DFT results

Q: What does transition-state theory on HSE06-D3(BJ)//r2SCAN+rVV10 give for the reaction O-H* + Ru(tmm)(CO)3 → O-Ru(CO)3(tmm·H)* (Ru(tmm)(CO)3 = tricarbonyl(trimethylenemethane)ruthenium) at a full inhibitor layer of trimethoxy(phenyl)silane (bound by SiPh(OMe)3 + H* → SiC8H11O2* + CH4O; 2.1 per nm²), less one molecule per cell, on a-SiO₂ (4.1 OH/nm²) (cell footprint 1.45 nm², gas pressure set to 10 Pa) (remark: not checked against measurements; from a constrained structure, not a true saddle; one patch of a glass that a learned potential made; the product can fall back, so it assumes a further step that takes 1 s; the reference layer relaxed to a lower form; the slab has a lower form; with estimated vibrations)?
A: The log10 of the net turnover frequency in s⁻¹ at 150 °C, neglecting competing reactions is -12.1, the log10 of the net turnover frequency in s⁻¹ at 250 °C, neglecting competing reactions is -10.4 and the log10 of the net turnover frequency in s⁻¹ at 350 °C, neglecting competing reactions is -10.7.